First-principles data

formula  case  method  remark  mean energy of the Pb s level in the conduction band (above the valence band edge) [eV]  bottom of the Pb s level in the conduction band (above the valence band edge) [eV]  top of the Pb s level in the conduction band (above the valence band edge) [eV]  filling of the Pb s level in the conduction band [%]  share on Pb of the Pb s level in the conduction band [%]
heavily lead-doped 3C-SiC (F-43m, doping concentration 3.0×10²¹ cm⁻³, 6.25% Si-site substitution)  periodic array of neutral dopants, at the undoped r2SCAN lattice, no spin-orbit coupling  TASK on r²SCAN geometries  not checked against measurements  4.77  4.29  5.18  0.0  34